{"compound": "largely disordered Zn3Os/a-HfO2, interfacial oxygen 4.5 nm⁻²", "method": "r2SCAN", "remark": "a learned potential made the glass; this method failed its lab check", "metal gate effective work function [eV]": 4.530}
{"compound": "rhombohedral Cs2O(0001) grown on cubic Rb2PbCl6(111)", "method": "r2SCAN+rVV10 with HSE06 band edges", "band offset VBM(Cs2O) − VBM(Rb2PbCl6) [eV]": 1.40, "band offset CBM(Cs2O) − CBM(Rb2PbCl6) [eV]": 1.39}